{"compound": "monoclinic AgPdZnSi₂", "space_group": "C2, monoclinic", "method": "optB88-vdW", "DOS within ~0.4 eV of EF [states/eV per atom]": 0.274}
{"compound": "hexagonal scandium monotelluride", "space_group": "P6₃/mmc, hexagonal", "system": "point defect Mn_Sc, 1 in every 16 substituted", "method": "PBEsol", "DOS within ~0.4 eV of EF [states/eV per atom]": 0.632, "degree of spin polarisation around EF [%]": -4.62, "net spin magnetic moment per cell [μB]": 4.471, "largest local magnetic moment (spin contribution) [μB]": 3.922}
{"compound": "tetragonal yttrium tetraboride", "space_group": "P4/mbm, tetragonal", "system": "point defect Ga_B (site 1 of 3), 1 in every 32 substituted", "method": "r2SCAN+SOC", "DOS within ~0.4 eV of EF [states/eV per atom]": 0.120}
{"compound": "tetragonal ZrIrPt₂", "space_group": "P4/mmm, tetragonal", "system": "point defect V_Pt[0], supercell size: 32 atoms", "method": "PBEsol", "DOS within ~0.4 eV of EF [states/eV per atom]": 0.524}
{"compound": "tetragonal gadolinium tetraboride", "space_group": "P4/mbm, tetragonal", "system": "point defect Zr_Gd, 1 in every 8 substituted", "method": "PBEsol", "DOS within ~0.4 eV of EF [states/eV per atom]": 0.167, "degree of spin polarisation around EF [%]": -31.83, "net spin magnetic moment per cell [μB]": 48.25, "largest local magnetic moment (spin contribution) [μB]": 6.882}
{"compound": "Ta6WC7", "space_group": "C2/m", "method": "r2SCAN+SOC", "DOS within ~0.4 eV of EF [states/eV per atom]": 0.333}
{"compound": "tetragonal Ti₂Nb₂CN₃", "space_group": "P4/mmm, tetragonal", "system": "point defect Nb_Ti[0] (next to 6 N), supercell size: 32 atoms", "method": "optB88-vdW", "DOS within ~0.4 eV of EF [states/eV per atom]": 0.447}
{"compound": "Sr2Pd4Zn5", "space_group": "Fmmm", "system": "Cd substituting for Zn (site 3 of 3), 1 in 15", "method": "r2SCAN", "DOS within ~0.4 eV of EF [states/eV per atom]": 0.338}
{"compound": "tetragonal LaAg₆Al₂", "space_group": "P4/mmm, tetragonal", "system": "point defect V_Ag[0] (14-fold site), supercell size: 36 atoms", "method": "HSE06", "DOS within ~0.4 eV of EF [states/eV per atom]": 0.383}
{"compound": "tetragonal Hf₃Ti₂N₅", "space_group": "I4/mmm, tetragonal", "system": "point defect Pb_Hf (site 2 of 2), 1 in every 15 substituted", "method": "GAM", "DOS within ~0.4 eV of EF [states/eV per atom]": 0.408}
{"compound": "orthorhombic Au₅Ag", "space_group": "Cmmm, orthorhombic", "system": "point defect Pd_Ag, 1 in every 6 substituted", "method": "HSE06", "DOS within ~0.4 eV of EF [states/eV per atom]": 0.236}
{"compound": "trigonal ZrPdTe₄", "space_group": "P3̄m1, trigonal", "system": "point defect Hf_Zr, 1 in every 4 substituted", "method": "vdW-DF3-opt1", "DOS within ~0.4 eV of EF [states/eV per atom]": 0.449}